Computed values

Formula	Symmetry	System	Functional	Result
Zn2ScSbO6	R3	(0001) surface	r2SCAN	specific surface energy 0.58 J m⁻²
silver ditungstate	P1̄	-	r²SCAN+rVV10	enthalpy of formation -1.77 eV/atom
terbium monobromide	R3̄m	-	r²SCAN+D4	enthalpy of formation -1.47 eV/atom
MgGa₂Se₂S₂	R3̄m	-	r²SCAN+rVV10	energy separation to the next conduction band at the CBM 0.73 eV; minimum VB1–VB2 splitting over states near the VBM 0.00 eV; minimum eigenvalue of the hole effective-mass tensor 1.76 m_0; maximum eigenvalue of the hole effective-mass tensor 41.86 m_0; splitting between the spin-up and spin-down valence band maxima 0.00 eV; vertical energy spacing from the valence band edge to the next band below 0.00 eV
RaRhP	P2₁3	-	G0W0 from r²SCAN	τ_e at 2 eV (G₀W₀) 10.0 fs; G₀W₀ IMFP for 2 eV electrons 2.2 nm; G₀W₀ IMFP for 5 eV electrons 0.8 nm; hot-hole lifetime at 2 eV (G0W0) 4.9 fs; hot-hole inelastic mean free path λ_h at 2 eV from one-shot GW 0.4 nm
barium zincate	P3₁21	-	HSEsol, of the electrons alone, at long wavelengths	optical birefringence 0.009; refraction index 1.910
MgHgZn2S4	I-42m	(102) surface	r2SCAN	ionisation energy 6.32 eV
Mg3Ag6Zn	P21/m	-	r2SCAN	ρ_calc 7.53 g/cm^3; energy relative to competing phases 15 meV atom⁻¹; cohesive energy 2.52 eV/atom; N(E_F) 0.27 per eV per atom